{"compound": "rhombohedral La4AgGa2", "space_group": "R-3m", "method": "r2SCAN meta-GGA", "D(EF) [per eV per atom]": 1.00}
{"compound": "orthorhombic LiPuZrSe4", "space_group": "Imma", "method": "HSE06 hybrid DFT", "calculated bandgap energy [eV]": 0.98}